crystal; symmetry; system; theory; remark; formation energy [eV]
cinnabar-type mercuric oxide; -; neutral point defect Oᵢ, -0.75% biaxial (0001) strain, 24-atom supercell, Hg-rich conditions; revPBE+D3(BJ); doubtful: it includes the strain energy of another functional's geometry; 2.02
MoTaTe₄; P6̄m2; neutral point defect Teᵢ, 24-atom simulation cell, with respect to the elemental phases; r2SCAN+rVV10; doubtful: it includes the strain energy of another functional's geometry; 3.11
Ge₅SiN₈; Pm; neutral point defect V_Ge (site 5 of 5), 28-atom simulation cell, with respect to the elemental phases; r2SCAN; doubtful: it includes the strain energy of another functional's geometry; 9.43
Ga₃Al₂N₂P₃; Cm; neutral point defect Ga_Al (next to 1 N), 30-atom simulation cell, with respect to the elemental phases; rSCAN; doubtful: it includes the strain energy of another functional's geometry; 0.87
W₂MoSi₆; C222; neutral point defect V_Mo, 36-atom simulation cell, with respect to the elemental phases; PBEsol; -; 2.83
ScTiH4; R-3m; neutral Sc-on-Ti antisite, 24-atom cell, from the pure elements; MACE-MPA-0 (machine-learned potential); -; -0.53
ZrNbFe4; F-43m; neutral Nb-on-Fe antisite, 24-atom cell, from the pure elements; PET-OMat-S (machine-learned potential); -; 1.04
Hg4S2TeSe; P-4m2; neutral Hg interstitial, 32-atom cell, from the pure elements; PBEsol; -; 1.11